compound; space group; theory; result
Ti3Rh4In; R-3m; r2SCAN; "Bader partial charge averaged over Ti sites 1.51 e; Bader partial charge averaged over Rh sites -1.20 e; Bader partial charge averaged over In sites 0.27 e"
LiAg3TiSe4; P-43m; r2SCAN+rVV10; "Bader partial charge averaged over Li sites 0.92 e; Bader partial charge averaged over Ag sites 0.24 e; Bader partial charge averaged over Ti sites 1.62 e; Bader partial charge averaged over Se sites -0.81 e"
Zr5Sn3B; P63/mcm; r2SCAN; "Bader partial charge averaged over Zr sites 1.29 e; Bader partial charge averaged over Sn sites -1.55 e; Bader partial charge averaged over B sites -1.79 e"
Hf2Ti4Ge3C3; C2/c; r2SCAN; "Bader partial charge averaged over Hf sites 1.74 e; Bader partial charge averaged over Ti sites 1.53 e; Bader partial charge averaged over Ge sites -1.08 e; Bader partial charge averaged over C sites -2.11 e"
Rb3HIBr; C2/m; r2SCAN+rVV10; "Bader partial charge averaged over Rb sites 0.81 e; Bader partial charge averaged over H sites -0.78 e; Bader partial charge averaged over I sites -0.82 e; Bader partial charge averaged over Br sites -0.85 e"
CaLaIn2; P4/mmm; r2SCAN; "Bader partial charge averaged over Ca sites 1.31 e; Bader partial charge averaged over La sites 1.18 e; Bader partial charge averaged over In sites -1.24 e"
Sr2PdH4; Pnma; r2SCAN; "Bader partial charge averaged over Sr sites 1.45 e; Bader partial charge averaged over Pd sites -0.66 e; Bader partial charge averaged over H sites -0.56 e"
Sc2ZrIr; Cmcm; r2SCAN; "Bader partial charge averaged over Sc sites 1.35 e; Bader partial charge averaged over Zr sites 0.22 e; Bader partial charge averaged over Ir sites -2.92 e"
LaIr2P2; I4/mmm; r2SCAN; "Bader partial charge averaged over La sites 1.67 e; Bader partial charge averaged over Ir sites -0.60 e; Bader partial charge averaged over P sites -0.23 e"
BaPt2SnBi; P21/m; r2SCAN+rVV10; "Bader partial charge averaged over Ba sites 1.30 e; Bader partial charge averaged over Pt sites -1.07 e; Bader partial charge averaged over Sn sites 0.52 e; Bader partial charge averaged over Bi sites 0.33 e"
C11H11CdNO5; P-1; r2SCAN+rVV10; "Bader partial charge averaged over N sites -1.31 e; Bader partial charge averaged over H sites 0.08 e; Bader partial charge averaged over Cd sites 1.41 e; Bader partial charge averaged over C sites 0.48 e; Bader partial charge averaged over O sites -1.25 e"
(ClO2)RhF5; P21/c; r2SCAN+rVV10; "Bader partial charge averaged over Rh sites 2.04 e; Bader partial charge averaged over Cl sites 2.42 e; Bader partial charge averaged over O sites -0.86 e; Bader partial charge averaged over F sites -0.55 e"
Ag2ZnGaS4; I-4; r2SCAN; "Bader partial charge averaged over Ag sites 0.49 e; Bader partial charge averaged over Zn sites 0.96 e; Bader partial charge averaged over Ga sites 1.32 e; Bader partial charge averaged over S sites -0.81 e"
C11H11N9O3; P-1; r2SCAN+rVV10; "Bader partial charge averaged over C sites 0.92 e; Bader partial charge averaged over H sites 0.26 e; Bader partial charge averaged over O sites -1.24 e; Bader partial charge averaged over N sites -1.03 e"
Rb3Na2I3Cl2; I4/mmm; r2SCAN+rVV10; "Bader partial charge averaged over Rb sites 0.83 e; Bader partial charge averaged over Na sites 0.88 e; Bader partial charge averaged over I sites -0.83 e; Bader partial charge averaged over Cl sites -0.88 e"
BaGeO3; P-1; r2SCAN; "Bader partial charge averaged over Ba sites 1.64 e; Bader partial charge averaged over Ge sites 2.42 e; Bader partial charge averaged over O sites -1.35 e"